First-principles data

the tetragonal WSi2(001)/monoclinic La2SiO5(100) interface, coincidence cell 2 was studied in r2SCAN+rVV10 (remark: this method failed a lab check: work of separation), where its work of interfacial separation equals 1.41 J/m².
Within r2SCAN+rVV10, the cubic YB6(111)/cubic BeTe(110) interface is found to have a shortest distance across the interface of 2.02 Å and an interfacial dipole energy of -0.197 eV.
the cubic Au(111)/rhombohedral AlF3(0001) interface, coincidence cell 4 was studied in r2SCAN+rVV10, where its shortest distance across the interface equals 3.04 Å and its interfacial dipole energy equals 0.186 eV.
Within r2SCAN+rVV10 with HSE06 band edges, rhombohedral Ca2AsI(10-11) on top of tetragonal CuInS2(110) is found to have an E_v(Ca2AsI) - E_v(CuInS2) of 0.354 eV and an E_c(Ca2AsI) - E_c(CuInS2) of 1.27 eV.
Within r2SCAN+rVV10 with HSE06 band edges, an orthorhombic ZrSi2(010)/hexagonal ZnO(10-10) Schottky contact (remark: this method failed a lab check: a barrier's change between two metals on one substrate) is found to have an n-type Schottky barrier of -0.165 eV and a p-type Schottky barrier of 2.69 eV.
Within r2SCAN+rVV10 with HSE06 band edges, tetragonal Cu2ZnSiTe4(001) on top of tetragonal LaOF(001) is found to have an E_v(Cu2ZnSiTe4) - E_v(LaOF) of 2.33 eV and an E_c(Cu2ZnSiTe4) - E_c(LaOF) of -3.18 eV.
the rhombohedral NaHoS2(10-14)/cubic BaSnO3(100) interface was studied in r2SCAN+rVV10, where its work of interfacial separation equals 2.07 J/m², its shortest distance across the interface equals 2.43 Å and its interfacial dipole energy equals 0.810 eV.
bilayer NiI2 was studied in r2SCAN+rVV10, where its interlayer separation energy equals 0.227 J/m², its k_s equals 9.90 GPa/nm and its vertical gap between the layers' outermost atomic centres equals 3.59 Å.
Within r²SCAN, an YFe2Si2(116) slab (No. 139) is found to have a work function Φ of 3.99 eV.
cubic BAs(110) on top of cubic CdTe(110) was studied in r2SCAN+rVV10 with HSE06 band edges, where its E_v(BAs) - E_v(CdTe) equals 1.01 eV and its E_c(BAs) - E_c(CdTe) equals 1.47 eV.
1L-Mo0.25W0.75Te2/1L-HfSe2 was studied in r2SCAN+rVV10 with HSE06 band edges (remark: unreliable, as it has next to no gap), where its E_c(Mo0.25W0.75Te2) - E_c(HfSe2) equals 1.06 eV.
an orthorhombic WP2(010)/trigonal BaMg2P2(10-11) Schottky contact, coincidence cell 2 was studied in r2SCAN+rVV10 with HSE06 band edges (remark: this method failed a lab check: a barrier's change between two metals on one substrate), where its n-type Schottky barrier equals 1.17 eV and its p-type Schottky barrier equals 0.591 eV.
a tetragonal CoPt(100)/orthorhombic NaAlF4(010) Schottky contact was studied in r2SCAN+rVV10 with HSE06 band edges (remark: this method failed a lab check: a barrier's change between two metals on one substrate), where its n-type Schottky barrier equals 2.31 eV and its p-type Schottky barrier equals 6.98 eV.
Within r2SCAN+rVV10, the monoclinic Lu2WO6(101)/tetragonal KAlF4(001) interface is found to have a work of interfacial separation of 0.270 J/m², a shortest distance across the interface of 2.67 Å and an interfacial dipole energy of 0.685 eV.
a monoclinic TiO(001)/orthorhombic BiGaO3(001) Schottky contact was studied in r2SCAN+rVV10 with HSE06 band edges (remark: this method failed a lab check: a barrier's change between two metals on one substrate), where its n-type Schottky barrier equals -0.0742 eV and its p-type Schottky barrier equals 3.02 eV.
Within r2SCAN+rVV10, the rhombohedral Ba2PCl(0001)/tetragonal SnO2(100) interface, coincidence cell 2 is found to have a work of interfacial separation of 0.833 J/m², a shortest distance across the interface of 2.56 Å and an interfacial dipole energy of -2.00 eV.